DFT results

Within r2SCAN shifted to the HSE06 gap, tetragonal CuIn3P2S2 (No. 115) is found to have a n(0) of 2.88, an ε_inf of 8.29, an optical constant n at 589 nm of 3.11, a long-wavelength birefringence of 0.080, a birefringence at 589 nm of 0.014 and a direct absorption onset at α = 1 μm⁻¹ of 1.06 eV.
Within r²SCAN, tetragonal Sc6RuCu (No. 139) is found to have an avg. Bader charge (Sc) of 0.72 e, an avg. Bader charge (Ru) of -2.68 e and an avg. Bader charge (Cu) of -1.65 e.